DFT results

Crystal & System & Theory & Remark & Adatom binding energy E$_{b}$, free-atom reference (positive = bound) [eV] \\
\hline
a single Ir adatom on Si(111), with one H on each top Si atom & including any reaction with the surface & PBEsol & the same calculation in r2SCAN+rVV10 missed its lab check; it reacts with the surface, and a lower structure may well be missing & 6.37 \\